Y2Pt6P [C2/m], neutral interstitial P (P_i), 36-atom cell, from the pure elements
functional: GGA-PBEsol
defect formation enthalpy ΔH_f: 1.12 eV

β-Si3N4 [P63/m], Be substituting for Si, 1 in 18
functional: GGA-PBEsol
remark: doubtful: the moment doesn't fit the electron count, so bands are partly filled on this k-mesh
net spin magnetic moment per cell: 1.009 Bohr magnetons
maximum site-projected spin moment: 0.299 Bohr magnetons